| Compound | Symmetry | Case | Functional | Remark | Volume [Å³/atom] |
|---|---|---|---|---|---|
| CaPbMo2O8 | I-4 | - | DFT (PBEsol) | - | 14 |
| CaCu | Pm-3m | - | DFT-LDA | - | 20 |
| TaCo6Ti5 | Cmmm, No. 65 | pressure: 10 GPa | EAM (force field) | - | 13 |
| TaPd | P4/nmm, No. 129 | - | EAM (force field) | doubtful: it relaxed to a cell whose proportions differ from the given one's by over 8% | 17 |